We ran RPBE//rev-vdW-DF2 on the reaction Ni(EtCp)2* → Ni(EtCp)* + (EtCp)* on Al/Ni-terminated NiAl(110) precovered with 1.8 CH3CH(CH2)CH3 per nm² (slab cell with a surface area of 1.64 nm²) (remark: DFT didn't follow the whole path; the reactant is unbound in this method, so this means little) and found that its reaction barrier measured from the adsorbed reactant is 1.36 eV.
We ran r2SCAN+rVV10//rev-vdW-DF2 on the reaction Rh(CH2CHCHCH2)(Cp)* → Rh(Cp)* + CH2CHCHCH2* on Rh(211) precovered with 11.2 H per nm² (slab cell with a surface area of 1.78 nm²) (remark: the same calculation in rev-vdW-DF2 missed its lab check on clean surfaces' barriers; the slab's lower magnetic state isn't used) and found that its reaction barrier measured from the adsorbed reactant is 0.06 eV and its transition-state energy referenced to the vapour-phase reactant is -3.40 eV.
When the reaction Co(acac)3* → Co(CH3C(O)CHC(CH2)O)(acac)2* + H* on Co/Si-terminated CoSi(100) precovered with 1.9 N(CH3)2 per nm² (1.56 nm² cell, acac: acetylacetonate) is calculated with rev-vdW-DF2 (remark: this method missed its lab check on clean surfaces' barriers), the reaction barrier measured from the adsorbed reactant is 0.51 eV and the ETS(covered) − ETS(clean), both relative to the gas phase is 0.84 eV.
When the reaction TiCpCl3* → TiCl3* + (Cp)* on Al-terminated γ-TiAl(110) precovered with 6.6 H per nm² (slab cell with a surface area of 1.37 nm²) is calculated with RPBE//rev-vdW-DF2 (remark: the layer rearranges into a lower form than its reference; counts from the reactant's rearranged layer; the top may be too high, as its layer is in a higher form than the reactant's; DFT didn't follow the whole path), the reaction barrier measured from the adsorbed reactant is 1.31 eV.
We ran rev-vdW-DF2 on the reaction NO* → N* + O* on Al/Cu-terminated θ-CuAl2(101) (remark: this method missed its lab check) and found that its reaction barrier measured from the adsorbed reactant is 0.06 eV.
When the reaction NHNH* → 2 NH* on Pt(111) is calculated with rev-vdW-DF2 (remark: this method missed its lab check), the reaction barrier measured from the adsorbed reactant is 1.41 eV and the transition-state energy referenced to the vapour-phase reactant is -0.21 eV.
We ran optB88-vdW//rev-vdW-DF2 on the reaction Hf(CH3O)(MeCp)2* → Hf(CH3O)(MeCp)* + (MeCp)* on Hf/N-terminated HfN(100) (remark: the same calculation in rev-vdW-DF2 missed its lab check; only an estimate, as no saddle converged) and found that its reaction barrier measured from the adsorbed reactant is 0.12 eV.
We ran RPBE//rev-vdW-DF2 on the reaction Ir(EtCp)(cod)* → Ir(EtCp)* + cod* on Ir(211) precovered with 7.7 NH per nm² (1.82 nm² cell, cod: 1,5-cyclooctadiene) (remark: an adsorbed state may be short-lived; the path may rise further; only an estimate, as no saddle converged; the reactant is unbound in this method, so this means little) and found that its reaction barrier measured from the adsorbed reactant is 2.08 eV.
We ran optB88-vdW//rev-vdW-DF2 on the dissociation of adsorbed SiCl3I into adsorbed SiCl2I and Cl on the Co/Si-terminated CoSi2(110) surface (remark: the same calculation in rev-vdW-DF2 missed its lab check; a lower path, on which other bonds change too, may exist) and found that its reaction barrier measured from the adsorbed reactant is 0.76 eV and its transition-state energy referenced to the vapour-phase reactant is -0.03 eV.
When the reaction CH3CCHCCH2* → CH2CCHCCH2* + H* on Al-terminated RuAl(100) precovered with 7.4 Al per nm² (1.07 nm² cell) is calculated with optB88-vdW//rev-vdW-DF2 (remark: the same calculation in rev-vdW-DF2 missed its lab check on clean surfaces' barriers), the reaction barrier measured from the adsorbed reactant is 1.35 eV, the reverse Ea relative to isolated adsorbed products is 1.15 eV and the ETS(covered) − ETS(clean), both relative to the gas phase is -0.38 eV.
When the reaction SiH3N(C(CH3)(NCH(CH3)2))(CH(CH3)2)* → iPr-amd* + SiH3* on Cu(111) (iPr-amd: N,N'-diisopropylacetamidinate) is calculated with RPBE//rev-vdW-DF2 (remark: a lower, chelated state may have been missed; the reactant is unbound in this method, so this means little), the reaction barrier measured from the adsorbed reactant is 0.62 eV.
When the reaction Si2H6* → 2 SiH3* on Si-terminated IrSi(011) (axes b < a < c) precovered with 7.6 Si per nm² (slab cell with a surface area of 1.57 nm²) is calculated with r2SCAN+rVV10//rev-vdW-DF2 (remark: the same calculation in rev-vdW-DF2 missed its lab check on clean surfaces' barriers), the reaction barrier measured from the adsorbed reactant is 0.67 eV, the reverse Ea relative to isolated adsorbed products is 2.01 eV and the transition-state energy referenced to the vapour-phase reactant is 0.22 eV.